{"compound": "MgS", "space_group": "F-43m", "system": "interstitial Mg, in the growth that favours it most", "method": "r²SCAN with HSE06 band edges", "formation energy with the Fermi level at midgap [eV]": 0.26}
{"compound": "monoclinic scandium gallium nitride ScGa3N4", "space_group": "#8", "system": "missing nitrogen atom, Wyck. 2a, frac. coords. 0.06 0 0.71, most defect-favoring growth limit", "method": "r²SCAN with HSE06 band edges", "remark": "further charges may be stable", "formation energy with the Fermi level at midgap [eV]": 1.11}
{"compound": "orthorhombic InAsS3", "space_group": "#62", "system": "substitutional selenium on the arsenic site, under the most favorable growth conditions for the defect", "method": "r²SCAN+rVV10 with HSE06 band edges", "formation energy with the Fermi level at midgap [eV]": 0.79}
{"compound": "orthorhombic Tm3B5O12", "space_group": "#53", "system": "oxygen self-interstitial, under the most favorable growth conditions for the defect", "method": "r²SCAN with HSE06 band edges", "formation energy with the Fermi level at midgap [eV]": 3.23}